Within r2SCAN on r2SCAN+rVV10 geometries, one triplet O2 molecule in amorphous As2Se3 (at one cell's bottleneck, centred 2.22 Å from the nearest atom of the undisturbed glass, closest contact O to As 2.83 Å) (remark: not checked against measurements; a learned potential made the glass; the search can miss sites where the gas takes an electron or reacts; what the saddle joins is unconfirmed; one of the path's saddles is unconfirmed, so the barrier may be too low; the top is approximate, as no saddle converged) is found to have a bottleneck energy of the easiest permeation path through the glass, relative to the permeant in vacuum of 0.81 eV and an activation energy for diffusion, from the most stable site to the top of the easiest path through the glass of 0.80 eV.